DFT results

When the W-Pt-Al compound W2PtAl5 (P4/mmm) is calculated with optB88-vdW (remark: doubtful: the average over energy may be far from the value at the Fermi level itself, and can even change the other way), the D(E) averaged from about 0.4 eV below to about 0.4 eV above EF is 0.497 states/eV per atom.